Calculated properties

Ga6AlAs7 [I-4m2], Hg-on-Ga substitution (HgGa) (site 3 of 3), 16.7% Hg substitution; optB88-vdW; theoretical energy of the lowest unoccupied state relative to the highest occupied state: 0.000 eV
SnPt3S4Se4 [P3m1], neutral Se vacancy (site 2 of 4), 36-atom cell; GFN1-xTB (tight binding); theoretical energy of the lowest unoccupied state relative to the highest occupied state: 0.020 eV
stannite Cu2CdSnS4, Ti-on-Cd substitution (TiCd), on 1 of 4 sublattice sites; DFT (PBEsol); theoretical energy of the lowest unoccupied state relative to the highest occupied state: 0.000 eV
YPt2B [P3212], Ni substituting for Pt, 1 in 18; DFT (PBEsol); theoretical energy of the lowest unoccupied state relative to the highest occupied state: 0.000 eV
SrGaF5 [C2/c], S-on-F substitution (SF) (site 3 of 3), on 1 of 20 sublattice sites; DD-RSH-CAM; theoretical energy of the lowest unoccupied state relative to the highest occupied state: 5.983 eV; net spin magnetic moment per cell: 1 μ_B; largest on-site spin moment: 0.649 μ_B
SbVO4 [I41md], neutral V-on-Sb antisite, 24-atom cell; HSE06 hybrid DFT (remark: doubtful: the run may have ended in a false, metastable or unconverged electronic or spin state); theoretical energy of the lowest unoccupied state relative to the highest occupied state: 0.000 eV
BaMo6Te6 [P-6], neutral Te vacancy defect (VTe) (site 1 of 2), supercell of 26 atoms; DFT (PBEsol); theoretical energy of the lowest unoccupied state relative to the highest occupied state: 0.000 eV
In2Ga2P3Sb [P1]; AM05; theoretical energy of the lowest unoccupied state relative to the highest occupied state: 0.021 eV